First-principles data

Formula  Symmetry  System  Functional  Remark  ΔE_sub [eV]
rutile TiO2  P42/mnm  Hf substituting for Ti, 1 in 8  PET-OMat-S (machine-learned potential)  -  -1.43
SnSiO4  Cmmm  Bi substituting for Sn, 1 in 4  PET-OMat-S+D3(BJ) (machine-learned potential)  -  3.38
Li2TaNbO6  R3  W on the Ta site (W_Ta), sublattice concentration 1/4  DFT-PBEsol  -  3.20
Mg3ZnO4  Pm-3m  Al on the Zn site (Al_Zn), sublattice concentration 1/4  LAK  doubtful: it includes the strain energy of another functional's geometry  -0.65
CsCl-type RbI  -  Te on the I site (Te_I), sublattice concentration 1/16  DFT-PBEsol  doubtful: it includes the strain energy of another functional's geometry  2.89
Mo2SSeTe2  P3m1  Bi on the Mo site (Bi_Mo) (next to 6 Te), sublattice concentration 1/8  rev-vdW-DF2  -  3.65
alpha-PbO  -  Al on the Pb site (Al_Pb), sublattice concentration 1/16  PET-OMat-S (machine-learned potential)  doubtful: it includes the strain energy of another functional's geometry  -2.36
InGaSeTe  P1  Br on the Te site (Br_Te) (site 1 of 2), sublattice concentration 1/8  PBE+D3(BJ)  doubtful  -0.07